According to r²SCAN, IrSbTe [P213] has a VB1–VB2 splitting of 0.34 eV.

According to r²SCAN, triclinic Cs2H2SiP4O14 [P-1] has a VB1–VB2 splitting of 0.10 eV.

According to r²SCAN, trigonal magnesium silicofluoride [P-31c] has a VB1–VB2 splitting of 0.00 eV.

According to r2SCAN+rVV10, rhombohedral PtTi3S8 [R-3m] has a VB1–VB2 splitting of 0.00 eV.

According to r²SCAN, hexagonal RaAl(BO3)F2 [P63/m] has a VB1–VB2 splitting of 0.00 eV.

At the r2SCAN+U level, CeH2CP2O6 [C2/m] shows a VB1–VB2 splitting of 0.00 eV.

At the r2SCAN+rVV10 level, monoclinic C15H12N2O2S [P21] shows a VB1–VB2 splitting of 0.00 eV.

According to r²SCAN, monoclinic CsLiCdF4 [P21/m] has a VB1–VB2 splitting of 0.00 eV.

At the r²SCAN level, cubic PtIn8O8 [Fm-3m] shows a VB1–VB2 splitting of 0.00 eV.

At the r²SCAN level, cubic stannic selenite [Pa-3] shows a VB1–VB2 splitting of 0.00 eV.

According to r2SCAN+rVV10, monoclinic Sr4GeBr4 [C2/m] has a VB1–VB2 splitting of 0.76 eV.

At the r2SCAN+rVV10 level, tetragonal KSbBr6 [P42/m] shows a VB1–VB2 splitting of 0.00 eV.

At the r2SCAN+rVV10 level, Fr5HCl4 [Immm] shows a VB1–VB2 splitting of 2.19 eV.

At the r²SCAN level, BaZnV2O7 [P21/c] shows a VB1–VB2 splitting of 0.00 eV.

According to r²SCAN, triclinic Fr2Li2GeO4 [P-1] has a VB1–VB2 splitting of 0.01 eV.

At the r2SCAN+rVV10 level, triclinic C24H30N8O6S2 [P-1] shows a VB1–VB2 splitting of 0.27 eV.

At the r²SCAN level, cubic Ra2InTaO6 [Fm-3m] shows a VB1–VB2 splitting of 0.00 eV.

According to r²SCAN, orthorhombic SrAu2(SO4)4 [Fddd] has a VB1–VB2 splitting of 0.00 eV.

According to r²SCAN, trigonal SrNbAsO6 [P312] has a VB1–VB2 splitting of 0.00 eV.

According to r2SCAN+rVV10, orthorhombic BaLuAgSe2S [Cmcm] has a VB1–VB2 splitting of 0.07 eV.

According to r2SCAN+rVV10, monoclinic Rb3Sr2PaTe6 [C2/m] has a VB1–VB2 splitting of 0.00 eV.

According to r2SCAN+rVV10, monoclinic Cs2YGaBr6 [P21/c] has a VB1–VB2 splitting of 0.00 eV.

At the r2SCAN+rVV10 level, monoclinic Cs2K3TlCl6 [C2/m] shows a VB1–VB2 splitting of 0.63 eV.

At the r2SCAN+rVV10 level, monoclinic Dy5C2Br9 [P21/c] shows a VB1–VB2 splitting of 0.00 eV.

At the r2SCAN+rVV10 level, cubic Rb2KScI6 [Fm-3m] shows a VB1–VB2 splitting of 0.00 eV.

According to r²SCAN, SrAg2F4 [C2/m] has a VB1–VB2 splitting of 0.38 eV.

At the r²SCAN level, Ca2ZnO3 [Immm] shows a VB1–VB2 splitting of 0.03 eV.

According to r2SCAN+rVV10, hexagonal CsSb4O6Br [P6/mmm] has a VB1–VB2 splitting of 0.11 eV.

According to r2SCAN+rVV10, monoclinic Ra2OAtF [C2/m] has a VB1–VB2 splitting of 0.00 eV.

According to r²SCAN, tetragonal TlBa2NbO6 [I4/m] has a VB1–VB2 splitting of 0.00 eV.

According to r2SCAN+rVV10, monoclinic K2Tl2PbCl6 [C2/m] has a VB1–VB2 splitting of 0.42 eV.

According to r²SCAN, monoclinic TlPbO(AsO4) [C2/c] has a VB1–VB2 splitting of 0.00 eV.